amorphous InGaZnO4, O atom (neighbours Ga at 1.87 Å (which has 5 O), Zn at 1.91 Å (4 O), In at 2.10 Å (5 O); 2.56 Å from the defect) at interstitial H (charge -1; as H on metal; nearest metals Zn at 1.6 Å, In at 2.0 Å, Zn at 2.5 Å, Zn at 2.5 Å and Ga at 3.0 Å)
functional: r2SCAN
remark: such values missed their lab check; a learned potential made the glass; usually not the lowest form at this charge
¹⁷O NMR quadrupolar coupling parameter C_Q: 4.25 MHz
electric-field-gradient (EFG) asymmetry η: 0.72